Computed values

DFT (PBEsol) predicts that Al4As3Sb in I-42m, tetragonal has an E_f of -0.34 eV per atom. DFT (PBEsol) predicts that vanadium zirconium carbide (VZrC2) in P-6m2, hexagonal has an E_f of -0.32 eV per atom. DFT (r2SCAN) predicts that molybdenum antimonide (MoSb) in P-6m2, hexagonal has an E_f of 0.24 eV per atom. DFT (PBE) predicts that zirconium hafnium nitride (ZrHf3N4) in Pm-3m, cubic has an E_f of -1.92 eV per atom. DFT (PBE) gives calcium titanium oxide (CaTiO3) in R-3, rhombohedral an E_f of -3.09 eV per atom. In the lab, CaTiO3 (Pnma) shows a formation enthalpy of -1660.6 kJ/mol (298 K). DFT (PBE) predicts that TiNb2CN2 in P-6m2, hexagonal has an E_f of -0.94 eV per atom. DFT (PBEsol) predicts that Mg3SbAs in C2/m, monoclinic has an E_f of -0.47 eV per atom. DFT (PBEsol) gives rhenium carbide (ReC2) in P63/mmc, hexagonal an E_f of 1.33 eV per atom. DFT (PBEsol) gives rutile SnO2 (initially in the rutile phase) an E_f of -1.78 eV per atom. In experiments on it, the formation enthalpy is -138.8 kcal/mol, or -2.006 eV/atom (rutile). PET-OMAD-S (machine-learned potential) gives Y4P3S in Pm-3m, cubic an E_f of -1.86 eV per atom. PET-OMat-S (machine-learned potential) predicts that Nb2InC MAX phase in P63/mmc, hexagonal has an E_f of -0.45 eV per atom. MACE-MPA-0 (machine-learned potential) gives the Hf-Pt-Sn compound HfPt2Sn in Fm-3m, cubic an E_f of -0.76 eV per atom.